DFT results

We ran r2SCAN+rVV10 on a surface Ti atom (bonded to 5 O, and to S of the adsorbate; 0.8 Å below the adsorbate-free surface's top heavy atom) beside intact adsorbed MeSH on clean anatase TiO2(101) (θ = 0.86 nm⁻²) and found that its shortest bond length Ti-O is 1.83 Å, its longest bond length Ti-O is 2.04 Å and its bond length Ti-S (to the adsorbate) is 2.70 Å.